Within TASK, Fe replacing Ga near the interface of SiO$_{2}$ on the polar GaN surfaces (3.2 Å into the GaN from interface 1, the Ga face, (0001), of GaN against SiO2) (remark: one site in one model) is found to have an E$_{t}$ − E$_{v}$ (0/-1), GaN of 2.57 eV.